DFT results

Q: What does HSE06+D3(BJ) give for PdSe6Br2 (space group P-1)?
A: The calculated maximum bandgap in the neighbourhood of the Fermi energy is 1.645 eV and the calculated HOMO-LUMO gap is 1.645 eV.